| crystal | case | method | remark | result |
|---|---|---|---|---|
| N dangling bond (backed by two Si and one Ga) near the interface of Si3N4 on the polar faces of GaN | 1.5 Å into the amorphous Si3N4 from interface 1, the Ga face, (0001), of GaN against Si3N4, total charge 0, reaction: N-H + H′2 → N-H′ + HH′ | RPBE | one path at one site in one model; not checked against measurements | Ea,fwd 1.41 eV; barrier height for the reverse reaction 1.41 eV; reaction energy 0.00 eV |
| carbon dangling bond with three silicon back bonds near the interface between SiO2 and the polar surfaces of 4H-SiC | 0.8 Å into the 4H-SiC from interface 2, the C face, (000-1), of 4H-SiC against SiO2, total charge 0, reaction: C• + HF → C-F + H | HSE06 | one path at one site in one model; not checked against measurements | Ea,fwd 2.65 eV; barrier height for the reverse reaction 1.09 eV; reaction energy 1.55 eV |
| normal Zn-O bond near the amorphous SiO2/amorphous InGaZnO4 interface (model 2) | 0.1 Å into the amorphous SiO2 from interface 1, total charge 0, reaction: Zn-O + HF → Zn-F + H-O | r2SCAN | one path at one site in one model; may include a change elsewhere in the stack; not checked against measurements | Ea,fwd 0.45 eV; barrier height for the reverse reaction 0.97 eV; reaction energy -0.51 eV |
| Si-centred dangling bond with O₂Si back-bonds near the interface of SiO2 grown on Si(110) | 1.4 Å into the amorphous SiO2 from interface 1, total charge -1, reaction: Si-H + H in a bond of the channel → bare Si + H2 | r2SCAN | one path at one site in one model; the bonds that change differ from those named; the same calculation in HSE06 missed its lab check | Ea,fwd 1.70 eV |